DFT results

r2SCAN run on rhombohedral Ga4BN2As3 in R3m, #160 finished: formation energy = 0.19 eV atom⁻¹
r2SCAN run on tetragonal MgB2Se4 in I4/m, #87 finished: formation energy = -0.45 eV atom⁻¹
PBEsol run on rhombohedral BeCd3S2Se2 in R3m, #160 finished: formation energy = -0.55 eV atom⁻¹
MACE-MPA-0 (machine-learned potential) run on triclinic Cd2SnPbP3Bi in P1, #1 finished: formation energy = 0.05 eV atom⁻¹
PBEsol run on orthorhombic Au2ScInS4 in P2221, #17 (remark: doubtful: it relaxed to a cell whose proportions differ from the given one's by over 8%) finished: formation energy = -0.63 eV atom⁻¹
MACE-MPA-0 (machine-learned potential) run on tetragonal Fe5Pt3 in I4/mmm, #139 finished: formation energy = -0.16 eV atom⁻¹
LDA run on triclinic LiB3S5 in P1, #1 (remark: doubtful: it includes the strain energy of another functional's geometry) finished: formation energy = -0.63 eV atom⁻¹
vdW-DF3-opt1 run on rhombohedral Sb3Ga4P6As in R3m, #160 (remark: doubtful: it includes the strain energy of another functional's geometry) finished: formation energy = 0.00 eV atom⁻¹
HSE06 run on rhombohedral HfTi3MoC5 in R3m, #160 (remark: doubtful: it includes the strain energy of another functional's geometry) finished: formation energy = -0.81 eV atom⁻¹
r2SCAN run on tetragonal Mo2Cr3 in I4/mmm, #139 finished: formation energy = 0.25 eV atom⁻¹
PBEsol run on La4Ge2SSe in Cmmm finished: formation energy = -1.51 eV atom⁻¹
r2SCAN+rVV10 run on cubic YAuZn4 in F-43m, #216 finished: formation energy = -0.27 eV atom⁻¹